Calculations on the H-transfer step from adsorbed CH3CHCH to the Co(0001) surface, CH3CHCH* → CH3CHC* + H* with harmonic transition-state theory on rev-vdW-DF2 (remark: this method missed its lab check on barriers) yield a log10 of the forward rate constant in s⁻¹ (200 °C) of 11.3, a log10 of the forward rate constant in s⁻¹ (300 °C) of 11.7, a log10 of the forward rate constant in s⁻¹ (400 °C) of 11.9 and a log10 of the backward rate constant in s⁻¹ (300 °C, per site at unit coverages) of 8.4.

With r2SCAN with HSE06 band edges, we obtain for Bi incorporated on the Zr sublattice in zircon (O4SiZr) (remark: such peaks were too low in GaN; this method missed its lab check on levels) an emission peak if radiative (electron capture at charge 0) of 3.48 eV.

Calculations on the reaction PH3 → PH2* + H* (with the H going to the surface's O, opening one of the surface's Si-O bonds) on amorphous SiO2 after drying, with exposed, strained Si and a free OH coverage of 1.4 per nm² (cell footprint 1.45 nm², gas pressure set to 10 Pa) with transition-state theory on r2SCAN+rVV10 (remark: this method missed its lab check on sticking probabilities; one patch of a glass that a learned potential made; the slab has a lower form) yield a Arrhenius activation energy of the reaction from the adsorbed state (250 °C) of 0.94 eV, a log10 of the prefactor of the reaction from the adsorbed state in s⁻¹ (250 °C) of 12.3, a log10 of the rate constant of the reaction from the adsorbed state in s⁻¹ (250 °C) of 3.2, a log10 of the reverse rate constant in s⁻¹ (250 °C) of -1.5 and a log10 of the forward rate per site in s⁻¹, ignoring the reverse reaction (250 °C) of -2.7.

Measurements on LuOs2 (P63/mmc) find a = 5.254, c = 8.661 Å (C14). With DFT (r2SCAN), we obtain for LuOs2 (P6_3/mmc, no. 194) a lattice constant a of 5.2427 Å and a lattice constant c of 8.7117 Å.

With LAK on r2SCAN geometries, we obtain for an O atom (bonded to 1 Ga and 2 Zn; 3.60 Å from the defect) at interstitial H (charge -1; as a hydroxyl; nearest metals Zn at 2.3 Å, Zn at 2.4 Å, Ga at 2.6 Å, Ga at 2.6 Å and Ga at 2.9 Å) in amorphous Ga-Zn oxide (Ga:Zn = 1:2) (remark: such values missed their lab check; a learned potential made the glass; metals trap two of the electrons, and in HSE06 such forms are almost never as stable as charge +1; the sign means little, as η is near 1) a quadrupole coupling C_Q of ¹⁷O of 4.69 MHz.

Calculations on the B-transfer step from adsorbed BBB to the Mo(321) surface, BBB* → B2* + B* with harmonic transition-state theory on optB88-vdW//rev-vdW-DF2 (remark: the same calculation in rev-vdW-DF2 missed its lab check on barriers) yield a log10 of the forward rate constant in s⁻¹ (200 °C) of 0.4, a log10 of the forward rate constant in s⁻¹ (300 °C) of 2.7, a log10 of the forward rate constant in s⁻¹ (400 °C) of 4.3 and a log10 of the backward rate constant in s⁻¹ (300 °C, per site at unit coverages) of 7.3.

With DFT (r2SCAN), we obtain for C (Fd-3m, no. 227) (under (001)[100] shear, all other stress components relaxed) a strain energy (at 1.4% shear strain) of 2.0 meV/atom, a strain energy (at 3.5% shear strain) of 12.7 meV/atom, a strain energy (at 7% shear strain) of 50.4 meV/atom, a strain energy (at 10.5% shear strain) of 112.2 meV/atom, a strain energy (at 14% shear strain) of 196.8 meV/atom and a strain energy (at 17.5% shear strain) of 301.7 meV/atom.

With RPBE//rev-vdW-DF2, we obtain for Si-terminated NbSi2(10-12) with an adlayer of CO (1.53 nm² of surface per periodic cell) (remark: not checked against measurements; the surface itself rearranges; at best metastable in rev-vdW-DF2; a forced packing, past saturation) a mean adsorption energy per adsorbate (negative if bound) (13.7 per nm²) of -0.01 eV.

With rev-vdW-DF2, we obtain for AlH(CH3)Cl surface species on a RuAl(100) slab with aluminum termination a zero-point energy change on adsorption of 0.05 eV, a net Bader charge on the adsorbate of -0.40 e, a work function change on adsorption (one adsorbate per 1.07 nm²) of 0.43 eV and a highest harmonic wavenumber of the adsorbate of 2999 cm-1.

Calculations on an isolated pair of neutral Li and Ca atoms (lowest electronic state found) with scalar-relativistic r2SCAN yield a highest occupied orbital energy (0.3 Å apart) of -3.29 eV, a highest occupied orbital energy (0.35 Å apart) of -3.26 eV, a highest occupied orbital energy (0.4 Å apart) of -3.27 eV, a highest occupied orbital energy (0.45 Å apart) of -3.35 eV, a highest occupied orbital energy (0.5 Å apart) of -3.52 eV and a highest occupied orbital energy (0.6 Å apart) of -3.26 eV.

Calculations on B incorporated on the Mo sublattice in 2H-MoSe2 with r2SCAN+rVV10 with HSE06 band edges (remark: a lower state may be missing; this method missed its lab check on levels) yield a zero phonon line (electron capture at charge 0) of 0.79 eV, a relaxation energy (electron capture at charge 0) of 0.04 eV and an emission width at 300 K (electron capture at charge 0) of 0.11 eV.

Calculations on gaseous SiF(OSiMe3) (name: fluoro(trimethylsiloxo)silicon) with ωB97M-V//ωB97X-D3(BJ) (remark: not checked against measurements) yield an adiabatic electron affinity of 0.00 eV.

Calculations on an O atom (bonded to 1 In, 1 Ga and 2 Zn; 2.84 Å from the defect) at an O vacancy (charge 0; the missing O was bonded to 3 In and 1 Ga; nearest metals In at 2.2 Å, Ga at 2.2 Å, In at 2.4 Å, In at 2.8 Å and In at 3.0 Å) in amorphous InGaZnO4 of low density (5.53 g/cm³) with DFT (r2SCAN) (remark: not checked against measurements; a learned potential made the glass; with the core hole its sign may differ) yield an initial-state O 1s binding-energy shift (relative to its element's mean in the defect-free film) of 0.31 eV and an initial-state O 1s binding-energy shift (relative to the same atom without the defect) of 0.53 eV.

With optB88-vdW//rev-vdW-DF2, we obtain for Ti(CH3C(CH2)CH3)I3 adsorbed on Al-terminated γ-TiAl(110) (remark: the same calculation in rev-vdW-DF2 missed its lab check; some starts fell apart, so it may be short-lived) a formation energy (against Ti(s), CH4(g), HI(g) and H2(g)) of -2.70 eV.

With ωB97M(2)//PBE0-D3(BJ), we obtain for the gas-phase reaction SiMe3(NEt2) + H2O → SiMe2(NEt2)(OH) + CH4 (remark: not checked against measurements; the barrier from the reactants' complex may be much higher) an activation enthalpy at 298 K (one step, from separated reactants) of 188.8 kJ/mol.

Calculations on an isolated neutral Ne–Lu atom pair (unrestricted formalism, lowest electronic state obtained) with scalar-relativistic r2SCAN yield a net number of unpaired spins (0.6 Å apart) of 1, a net number of unpaired spins (0.9 Å apart) of 1, a net number of unpaired spins (1 Å apart) of 1, a net number of unpaired spins (1.1 Å apart) of 1, a net number of unpaired spins (1.2 Å apart) of 1 and a net number of unpaired spins (1.3 Å apart) of 1.

With ωB97X-D3(BJ), we obtain for gaseous Mo(MeCp)(CO)2 (name: dicarbonyl(methylcyclopentadienyl)molybdenum) a zero-point energy of 3.526 eV.

With scalar-relativistic ωB97M-V, we obtain for an isolated pair of neutral P and Ag atoms (lowest electronic state found, spin-unrestricted) (remark: unlike r2SCAN's) a net number of unpaired spins (0.8 Å apart) of 0.00.

Calculations on the reaction H(g) → H(surface) on H/Si(100), coverage 3.4 H nm⁻², adsorbed on the clean p(2×2) buckled-dimer reconstruction (simulation cell with a 1.18 nm² cross-section parallel to the surface) with HSE06//r2SCAN+rVV10 (remark: r2SCAN+rVV10 missed its lab check on metals) yield a mean reaction energy (from zero up to this coverage) of -3.34 eV.

Calculations on Ru(cyclo[CCHCHCHCHCH])(chd) adsorbed on Ru(0001) precovered with 2.5 CN per nm² (1.59 nm² cell, chd: 1,3-cyclohexadiene) with RPBE//rev-vdW-DF2 (remark: the same calculation in rev-vdW-DF2 missed its lab check on clean surfaces) yield a formation energy (against Ru(s), CH4(g) and H2(g)) of 13.93 eV and a change in adsorption energy from the clean surface (positive if weaker) of -0.33 eV.

Calculations on an N atom (bonded to 2 H and C, and to Al of the surface) of intact adsorbed BuNH2 on a-Al2O3 with OH coverage of 7.2 nm⁻² (adsorbate coverage of 0.90 per nm²) with HSE06 ΔSCF on r2SCAN+rVV10 geometries (remark: not checked against measurements; one small patch, and a learned potential made the glass; the surface is metastable, as it has a lower form) yield a core-level N 1s binding-energy shift (relative to N bonded to 2 H and C in gaseous BuNH2) of 1.30 eV.

Calculations on the H-transfer step from adsorbed CCH2OH to the Ir(111) surface, CCH2OH* → CCHOH* + H* with optB88-vdW//rev-vdW-DF2 (remark: the same calculation in rev-vdW-DF2 missed its lab check) yield an activation barrier from the adsorbed reactant of 0.58 eV.

With optB88-vdW//r2SCAN+rVV10, we obtain for the reaction O-H* + Ru(tmm)(CO)3 → O-Ru(CO)3(tmm·H)* (Ru(tmm)(CO)3 = tricarbonyl(trimethylenemethane)ruthenium) at a full inhibitor layer of (dimethylamino)trimethylsilane (bound by SiMe3(NMe2) + H* → SiC3H9* + C2H7N; 2.8 per nm²) on Cu2O(100) with 5.6 bridging OH/nm² (model of native copper oxide) (cell footprint 1.43 nm²) (remark: not checked against measurements; from a constrained structure, not a true saddle) a transition-state energy (relative to the separated reactants) of 3.52 eV, an activation barrier (from the adsorbed state) of 3.97 eV and a shift of the transition-state energy by the inhibitor (inhibited less uninhibited surface, each at its best site) of 3.35 eV.

Calculations on e + InH2Cl → Cl + InH2+ + 2e (dissociative ionization, gas phase) with B2GP-PLYP-D3(BJ)//ωB97X-D3(BJ) (remark: not checked against measurements) yield a thermochemical threshold energy at 0 K of 10.82 eV.

With r2SCAN (VASP), we obtain for Te replacing Ge at the coherent twin interface with (111) twin plane in Ge (Fd-3m, no. 227) (net charge 0 e) (remark: the charge may not stay on the guest) a Bader charge of Te (on the site nearest the fault plane) of -0.2 e, a shortest Te-Ge distance (on the site nearest the fault plane) of 2.746 Å, a displacement of Te off its site (on the site nearest the fault plane) of 0.03 Å, a Bader charge of Te (far from the fault) of -0.2 e, a shortest Te-Ge distance (far from the fault) of 2.745 Å and a displacement of Te off its site (far from the fault) of 0.00 Å.

With r2SCAN+rVV10, we obtain for wurtzite GaN with Ca on 25% of the cation sites and Ti on 25% of the cation sites (stress-free, one quasi-random Ga24Ca12Ti12N48 cell) (remark: not checked against measurements) a static permittivity perpendicular to c (at fixed strain) of 12.12 and a static permittivity along c (at fixed strain) of 14.19.

Calculations on MoO2Cl2 adsorbed on a full inhibitor layer of bis(dimethylamino)dimethylsilane (bound by SiMe2(NMe2)2 + 2 H* → SiC4H13N* + C2H7N; 2.0 per nm²), less one molecule per cell, on amorphous WO3 slab with a surface OH density of 4.1 per nm², modeling the native oxide on tungsten (cell footprint 1.46 nm², gas pressure set to 10 Pa) with transition-state theory on optB88-vdW//r2SCAN+rVV10 (remark: not checked against measurements; one patch of a glass that a learned potential made; with estimated vibrations) yield a log10 of the equilibrium fractional coverage by the intact molecule, ignoring reactions (400 °C) of -3.9.

Calculations on P incorporated on the N sublattice neighboring a vacant N site in wurtzite GaN (P6_3mc, no. 186) (charge 0, spin 1/2, about Cs symmetry, nucleus: Ga with 3 N at 1.96 to 1.97 Å and 1 Ga at 2.65 Å, 3.2 Å from the atom with the most spin) with DD-PBE0 on HSE06 geometries (remark: the isotropic part lacks core polarization) yield an isotropic ⁶⁹Ga hyperfine coupling a of 499 MHz and an axial ⁶⁹Ga hyperfine coupling b (A∥ = a + 2b) of 27.0 MHz.

Calculations on a Zn atom (with a share of the trapped electrons; neighbours O at 1.92, 2.03 and 2.11 Å; nearest metal In at 2.56 Å; 1.76 Å from the defect) at an O vacancy holding one H (charge -1; as H on metal; the missing O was bonded to 2 In and 2 Zn; nearest metals Zn at 1.8 Å, In at 2.0 Å, Zn at 2.3 Å, In at 2.7 Å and In at 3.7 Å) in amorphous In-Ga-Zn-O (In:Ga:Zn = 5:1:6) with HSE06 on r2SCAN geometries (remark: such values missed their lab check; a learned potential made the glass; it may ionize in a larger cell; metals trap two of the electrons, and in HSE06 such forms are almost never as stable as charge +1) yield a quadrupole coupling C_Q of ⁶⁷Zn of -19.7 MHz and a field-gradient asymmetry η of 0.69.

Calculations on the reaction HfCp(NMe2)3 → C11H22HfN3* + H* (by C-H scission; HfCp(NMe2)3 = (cyclopentadienyl)tris(dimethylamido)hafnium) at a full inhibitor layer of acetylacetone (enol) (bound by Hacac → C5H7O2* + ½ H2; 2.7 per nm²) on bare Cu(111) (1.48 nm² cell, gas at 10 Pa) with transition-state theory on optB88-vdW//r2SCAN+rVV10 (remark: not checked against measurements; a product has no bond to the surface, and might desorb; assumes that the H is carried off; the inhibitors move aside, over an unknown barrier; with estimated vibrations) yield a log10 of the net rate per site in s⁻¹, ignoring competing reactions (150 °C) of -6.8, a log10 of the net rate per site in s⁻¹, ignoring competing reactions (250 °C) of -6.0 and a log10 of the net rate per site in s⁻¹, ignoring competing reactions (350 °C) of -5.4.

Calculations on fluorinated ZnO(10-10) (wurtzite, rearranged, with F) + 1.5 adsorbed HF per nm² (simulation cell with a 1.34 nm² cross-section parallel to the surface) with HSE06//r2SCAN+rVV10 (remark: a rebuilt layer, which a real surface needn't reach) yield a highest occupied level of the slab's upper half (relative to vacuum) of -8.34 eV and a lowest unoccupied level of the slab's upper half (relative to vacuum) of -5.05 eV.

With r2SCAN-D4//ωB97X-D3(BJ), we obtain for the gas-phase dissociative ionization e⁻ + GeCl3(NMe2) → GeCl2(NMe2) + Cl⁺ + 2 e⁻ (remark: not checked against measurements) a thermochemical threshold energy at 0 K of 16.64 eV.